DFT results

La5Pb2O12 (space group C2/m) / HSE / volume 16.3 Å³ per atom
Sr2Cu2O5 (space group Pbam), +2.4% uniaxial strain along [100] / r²SCAN / volume 12.4 Å³ per atom